compound	symmetry	case	method	remark	result
gaseous Hf(GeH3)(NMe2)3⁻	-	doublet, anion of: tris(dimethylamido)(germyl)hafnium	ωB97X-D3(BJ)	the ion is at best metastable	distance between the hafnium and germanium atoms 2.777 angstrom; minimum Hf–N distance between central atom and ligand 2.081 angstrom; longest Hf(center)–N(ligand) distance 2.098 angstrom; smallest angle between Hf–Ge and Hf–N bonds at the same Hf atom 95 degrees; max. bond angle Ge-Hf-N 140 degrees; smallest N–Hf–N valence angle 100 degrees
bare tetragonal SrTiO3(001), TiO2-ended	-	recoil ejection of O from the surface, kick along the outward normal to the O atom, which has 2 O-Sr and 2 O-Ti bonds to the surface and is outermost, 1.21 nm² cell at 0 K, one trajectory after a recoil of 10.23 eV	r2SCAN molecular dynamics	-	O restoring force (t = 4.9 fs) 2.30 eV/Å; O restoring force (t = 10.1 fs) 4.30 eV/Å; O restoring force (t = 15.01 fs) 4.76 eV/Å; O restoring force (t = 22.09 fs) 2.54 eV/Å; O restoring force (t = 30.63 fs) 2.19 eV/Å; O restoring force (t = 41.09 fs) 1.60 eV/Å
ZrN	No. 225	vacancy-mediated Os diffusion, replacing nitrogen, with a nitrogen-site vacancy as its partner	PBEsol on r2SCAN geometries	not checked against measurements; activation energies built on it missed their lab check	migration energy for three-dimensional diffusion 3.16 eV; highest saddle-point energy for solute jumps, relative to the most stable solute–vacancy pair 1.95 eV
a Ge dangling bond (backed by two Si and one Ge) with N in place of the Ge near the interface of SiO2 on relaxed Si0.5Ge0.5(001)	-	0.5 Å into the Si0.5Ge0.5 from interface 2	HISS	one site in one model; not checked against measurements	passivation reaction energy (negative if exothermic) exchanging atoms with N2 molecules and Ge (Fermi level at mid-gap of Si0.5Ge0.5) -0.70 eV
diamond-cubic Ge	Fd-3m	P on Ge's site next to a vacancy of Ge, at the measured lattice, charge 0, spin 1/2, about Cs symmetry, nucleus: Ge with 3 Ge at 2.47 to 2.56 Å, 3.51 Å from the atom with the most spin, mean of 2 alike	r2SCAN on HSE06 geometries	probably depends on the cell's size; sensitive to the k-mesh	integrated spin magnetization in the atom's Voronoi volume 0.038 electrons
2×1-reconstructed Si(001) with all other surface sites terminated by Cl	-	reaction F* + H* → HF(g) (recombinative desorption) at the two atoms of one dimer (Si-F and Si-H), periodic cell with a 2.36 nm² cross section	r2SCAN+rVV10	-	Δμ_z per cell (z outward, surface after the step minus surface before, any gaseous product removed) 0.04 e Å
bilayer van der Waals heterostructure of MgBr2 on GaSe in the antiparallel AbbA CbA configuration	-	stacking sequence read from the bottom up, capital letters denote anions, lattice-matched by strain	rev-vdW-DF2	not checked against measurements	VBM relative to the vacuum level above -5.814 eV; conduction-band minimum (CBM) measured from the upper-surface vacuum level -4.062 eV
trigonal LiNbO3	-	Ag at the Nb position	r2SCAN with HSE06 band edges	a further charge may be stable; the carriers may be the host's own; a charge may not be stable	highest thermodynamically stable charge state 6 e
hydroxylated monoclinic HfO2(001), with 7.6 bridging OH per nm²	-	surface Hf atom (bonded to 6 O, and to F of the adsorbate; 1.1 Å below the adsorbate-free surface's top heavy atom) beside intact adsorbed XeF2, coverage 0.95 per nm²	r2SCAN ΔSCF on r2SCAN+rVV10 geometries	its lab check passed, but had no case like this; at best metastable, as a reacted form is lower; less sure for a transition metal in a compound	E_B(Hf 4f7/2) − E_B(substrate Hf 4f7/2) 0.05 eV; initial-state contribution to the Hf 4f7/2 core-level shift relative to the substrate peak -0.15 eV; final-state contribution to the Hf 4f7/2 core-level shift relative to the substrate peak 0.20 eV
β-Si3N4	No. 176	Si-on-N antisite paired with Mg at the Si position, N site in a shell of 3 Si, mean radius 1.74 Å, charge states -1 and -2 with net moments of 0 μB and 1 μB respectively, the -1 state being metastable	HISS	such values missed their lab check	E_rel (q = -1, from the q = -2 geometry) 1.14 eV; S (q = -1, from the q = -2 geometry) 27; ħΩ (charge -1, -1/-2 configuration coordinate) 36 meV; E_rel (q = -2, from the q = -1 geometry) 1.70 eV; S (q = -2, from the q = -1 geometry) 45; ħΩ (charge -2, -1/-2 configuration coordinate) 34 meV
non-crystalline Si4O5N2	-	reaction Si-N + HCl → Si-Cl + H-N of one molecule with one Si-N bond, for a single 1.84 Å bond selected for a low-lying final state, target Si attached to 3 O and 1 N, leaving N 3-fold coordinated by Si at 110° and 142° to the bond	PBE0-D3(BJ) on r2SCAN+rVV10 geometries	a learned potential made the glass	calculated gamma-point energy gap of the simulation cell before exposure to the molecule 6.07 eV; calculated E_g(Γ) of the cell in the reactant complex 6.10 eV; calculated Γ-point band gap of the cell at the transition state 6.12 eV; calculated E_g(Γ) of the product cell 6.39 eV
amorphous In-Zn oxide (In:Zn = 5:1)	-	In atom (bonded to 5 O; 3.49 Å from the defect) at interstitial H (charge -1; as H on metal; nearest metals In at 1.9 Å, In at 1.9 Å, In at 3.2 Å, In at 3.2 Å and In at 3.5 Å)	LAK on r2SCAN geometries	such values missed their lab check, which had only other elements; a learned potential made the glass; usually not the lowest form at this charge; includes a lasting rearrangement of the glass	indium-115 quadrupolar coupling C_Q -295 MHz
amorphous 4:1:1 indium-gallium-zinc oxide	-	In atom (bonded to 6 O; 2.68 Å from the defect) (the higher in coupling of 2 such) at interstitial H (charge +1; as a hydroxyl; nearest metals In at 2.6 Å, In at 2.7 Å, In at 2.7 Å, In at 3.0 Å and In at 3.1 Å)	LAK on r2SCAN geometries	such values missed their lab check, which had only other elements; a learned potential made the glass	indium-115 quadrupolar coupling C_Q 70 MHz
acetic acid adsorbed on chlorinated α-Al2O3(0001), with 5.1 terminal Cl and 5.1 bridging OH per nm²	-	coverage 0.73 × 10¹⁴ cm⁻², molecular state	RPBE-D3//r2SCAN+rVV10	not checked against measurements	adsorption energy, defined as E(adsorbate/surface) − E(surface) − E(free adsorbate) -0.76 eV
diamond(100)-(2×1), with one H on each dimer atom, after replacing 1.0 H per nm² by F	-	reaction H(surface) + HF(g) → F(surface) + H2(g), lateral cell area of 1.01 nm²	rev-vdW-DF2//r2SCAN+rVV10	r2SCAN+rVV10 missed its lab check on metals	mean energy of reaction for building up this coverage from zero 0.63 eV
subsurface interstitial F under the stepped Ir(211) surface	-	1.4 F atoms/nm², most stable site 2.15 to 4.3 Å deep	r2SCAN+rVV10 on rescaled rev-vdW-DF2 geometries	the same calculation in rev-vdW-DF2 missed its lab check on pure metals; metastable, as a structure with a displaced host atom lies over 1 eV lower	energy of absorption per F atom from HF gas, releasing ½ H2 gas (negative for exothermic uptake) 6.51 eV; relative energy vs. surface F 7.09 eV
zinc-blende GaAs	F-43m	interstitial K, in the lowest form on its migration path	r2SCAN	this method missed its lab check	relaxation volume in charge state +1 with the Fermi level at the valence band maximum 31.1 Å3; relaxation volume of the defect with charge +1, electron chemical potential at the CBM 48.8 Å3
α-cristobalite SiO2(101) with 4.9 single silanols per nm²	-	reaction O-H* + Co(acac)2 → O-Co(acac)* + Hacac (first ligand exchange), 1.63 nm² cell	r2SCAN+rVV10	-	R(H-O) in the transition-state geometry, new bond 1.09 angstrom; R(Co-O) in the transition-state geometry, new bond 1.98 angstrom; d(O–H) at the TS (bond cleaved) 1.32 angstrom; R(Co-O) in the transition-state geometry, shorter of the two bonds broken 2.02 angstrom; TS bond length of the longer of the two Co–O bonds that are cleaved 2.81 angstrom; ν_i(TS), lower bound 40 cm-1
NiAl	No. 221	step kink (step edge ∥ [1-11]) on the (110) surface, unreconstructed (10 7 -2) vicinal slab, 11.6 Å between kinks, 8.5 Å terraces, kink with a surplus of 0.5 Al atoms relative to the crystal and its terraces, 7-fold coordinated Al (neighbours within 2.98 Å)	PBEsol	-	outward displacement from the bulk position normal to the vicinal surface -0.12 angstrom; mean signed deviation of bond lengths from their bulk values -2.1 %
Si vacancy on the Pd-terminated (11-20) surface of Fe2P-type Pd2Si	-	ideal surface with the energetically preferred termination	r2SCAN + transition-state theory with r2SCAN vibrations	this method missed its lab check on pure metals' adatoms; its lowest form is Pd vacancy plus Pd on Si's site; the vibrations may not be converged with the k-points; a lower path may exist; this ideal face wouldn't be stable in equilibrium; the crystal distorts easily, so it may depend on the cell; may be far off, as the crystal is nearly unstable	lg D_defect (D in cm²/s, 300 °C, ⊥ [001]) -11.3; common logarithm of the surface mass-transport product δD (cm³/s) across [001] in stoichiometric material at 100 °C -40.2; common logarithm of the surface mass-transport product δD (cm³/s) across [001] in stoichiometric material at 300 °C -30.5; common logarithm of the surface mass-transport product δD (cm³/s) across [001] in stoichiometric material at 400 °C -27.7
monoclinic ZrO2	No. 14	Sc at the Zr position paired with Nb at the Zr position, charge -1, spin 1/2, about C1 symmetry, nucleus: Zr with 7 O at 2.06 to 2.27 Å, 3.32 Å from the atom with the most spin	r2SCAN on HSE06 geometries	hardly checked against measurements for such a metal; the isotropic part lacks core polarization; in a test radical the isotropic part was over 25% off the all-electron value	⁹¹Zr anisotropic hyperfine coupling constant b (A∥ = a + 2b) -0.34 MHz
perovskite polymorph of LaLuO3	-	monodomain Pnma phase, (110) film biaxially strained by -2%, pseudocubic setting with a ≤ b, fixed-strain response at 0 K	PBEsol	not checked against measurements	smallest principal value of the zero-frequency dielectric tensor 26.1; middle principal value of the diagonalised static permittivity tensor 29.3; largest principal zero-frequency dielectric constant 32.2
amorphous In-Ga-Zn oxide (In:Ga:Zn = 2:1:3)	-	O atom (bonded to 1 In and 3 Zn; 2.72 Å from the defect) at interstitial H (charge -1; as H on metal; nearest metals Zn at 1.5 Å, Zn at 1.8 Å, Zn at 1.9 Å, Zn at 2.9 Å and Zn at 3.4 Å)	LAK on r2SCAN geometries	such values missed their lab check; a learned potential made the glass; usually not the lowest form at this charge; includes a lasting rearrangement of the glass; the sign means little, as η is near 1	¹⁷O NMR quadrupolar coupling parameter C_Q 2.04 MHz
amorphous In-Zn mixed oxide with a molar In-to-Zn ratio of 1:2	-	O atom (bonded to 3 In and 1 Zn at 2.10 to 2.45 Å), quenched, defect-free, sample ID 6	r2SCAN with semicore states	such values missed their lab check; a learned potential made the glass	¹⁷O NMR quadrupolar coupling parameter C_Q 3.81 MHz
ZrSi2	No. 63	vacancy-mediated Na diffusion, replacing Si, paired with a vacancy on the Si sublattice, axis lengths c < a < b	r2SCAN	-	Bader charge on Na at the saddle point 0.73 e; magnetic moment of Na at the transition state 0 μ_B; defect relaxation volume in the saddle-point configuration 6.7 Å3; d_min(Na-Si) at the TS 2.71 angstrom; d_min(Na-Zr) at the TS 2.87 angstrom
HfZrO4	Pc	Ga on Hf's site next to La on Zr's site, polar orthorhombic phase, Hf and Zr in alternate (001) planes, charge -1, spin 1/2, about C1 symmetry, nucleus: O with 1 Hf at 2.12 Å, 1 O at 2.13 Å and 2 Zr at 2.15 to 2.19 Å, with the most spin	HSE06	this charge is never the stable one	isotropic ¹⁷O HFCC -69.5 MHz; A_dip(¹⁷O) (A∥ = A_iso + 2A_dip) -83.2 MHz; oxygen-17 quadrupole coupling constant (QCC) -7.51 MHz; EFG asymmetry (V_xx − V_yy)/V_zz 0.24; integrated spin magnetization in the atom's Voronoi volume 0.505 electrons; local s-channel spin population (PAW-sphere projection) 0.012 electrons
amorphous In-Zn oxide (In:Zn = 1:5)	-	Zn atom (bonded to 4 O; 2.46 Å from the defect) at interstitial H (charge -1; as a hydroxyl; nearest metals Zn at 2.5 Å, Zn at 2.5 Å, Zn at 2.5 Å, Zn at 2.6 Å and Zn at 3.1 Å)	LAK on r2SCAN geometries	such values missed their lab check; a learned potential made the glass; it may ionize in a larger cell; metals trap two of the electrons, and in HSE06 such forms are almost never as stable as charge +1	nuclear quadrupole coupling constant C_Q of ⁶⁷Zn 14.2 MHz
OH⁻ attack on cluster-modeled low-k organosilicate (Si(OH)3-CH3) in water with Si-C bond rupture	-	associative pathway, 6 additional explicit waters, etchant concentration 1 mol/L	ωB97M-V/C-PCM//B3LYP-D4	this method missed its lab check; B3LYP-D4 and ωB97M-V disagree, so the saddle may be misplaced	largest free energy barrier at 25 °C measured from the reactants or any preceding minimum 133.8 kJ mol⁻¹; common logarithm of the transition-state theory (TST) rate per bond per second in 1 molar etchant at 25 °C -10.6
bixbyite In2O3	-	Mo at the In position paired with Mg at the In position, S = 1/2 center of charge +1 and roughly C1 symmetry, on one In site coordinated by 6 O at 2.18 Å on average and another by 6 O at 2.19 Å on average	DD-PBE0 on HSE06 geometries	-	integrated spin density summed over all In sites 0.03 electrons; integrated spin density summed over all Mg sites 0.00 electrons; integrated spin density summed over all Mo sites 0.81 electrons; integrated spin density summed over all O sites 0.15 electrons
gas-phase ion-pair formation e⁻ + TiCl3(hmds) → TiCl3⁻ + hmds⁺ (rearranged) + e⁻	-	hmds: bis(trimethylsilyl)amido	r2SCAN-D4//ωB97X-D3(BJ)	not checked against measurements	thermodynamic threshold energy at 0 K 7.72 eV
oxygen vacancy in amorphous indium–tin oxide (In:Sn atomic ratio 5:1)	-	mean across sites	DD-PBE0 + transition-state theory with r2SCAN prefactors	a learned potential made the glass; not checked against measurements; only 5 of 24 sites gave a value; in r2SCAN it would probably ionise first at most sites; a larger cell would probably lower r2SCAN's barrier at most sites	base-10 logarithm of the transition-state-theory rate (per second) for the lowest-barrier vacancy hop, q = 0, 100 °C -17.8; base-10 logarithm of the transition-state-theory rate (per second) for the lowest-barrier vacancy hop, q = 0, 250 °C -8.8; base-10 logarithm of the transition-state-theory rate (per second) for the lowest-barrier vacancy hop, q = 0, 400 °C -3.8
CH3 adsorbed on Ru(0001) precovered with 1.3 cod per nm²	-	1.59 nm² cell, cod: 1,5-cyclooctadiene	rev-vdW-DF2	-	net charge of the adsorbed species by Bader analysis -0.33 e; adsorption-induced work function shift Δφ -0.14 eV; largest harmonic frequency of the adsorbed species 2722 cm-1